Computed values

compound; case; theory; remark; result
an isolated pair of neutral Sr and Hf atoms; lowest electronic state found, classical scattering by the repulsive part of the potential, by centre-of-mass energy; scalar-relativistic ωB97M-V; not checked against measurements; "momentum-transfer cross section (at 100 eV) 5.13 Å²; momentum-transfer cross section (at 300 eV) 3.24 Å²; momentum-transfer cross section (at 1000 eV) 1.81 Å²; momentum-transfer cross section (at 3000 eV) 1.01 Å²"
Ir(acac)3 adsorbed on Ir(111) precovered with 3.7 NH per nm²; 1.61 nm² cell, acac: acetylacetonate; r²SCAN+rVV10//rev-vdW-DF2; "the same calculation in rev-vdW-DF2 missed its lab check on clean surfaces; the search may have missed a lower arrangement of the layer"; adsorption energy (negative if bound) -1.47 eV
single Sr atom on freestanding monolayer h-BN with a tetravacancy (one N and its three nearest neighbours missing); at its deepest site; r²SCAN+rVV10; -; "distance from the sheet's mid-plane 0.51 Å; Bader charge of Sr 1.64 e; Hirshfeld moment of Sr 0.06 μB; net spin moment 4 μB; shortest Sr-N distance 2.58 Å; shortest Sr-B distance 2.90 Å"
gas-phase dissociation BMeEt → BMe + C2H5; -; ωB97M-V//ωB97X-D3(BJ); not checked against measurements; bond dissociation energy at 0 K 2.96 eV